Q: What does rev-vdW-DF2 give for the reaction MoH2Cp2* → MoHCp2* + H* on Mo(110) precovered with 4.6 NH per nm² (cell cross-section 1.75 nm^2)?
A: The magnitude of the imaginary vibrational wavenumber at the saddle point, slab kept rigid is 203 cm^-1.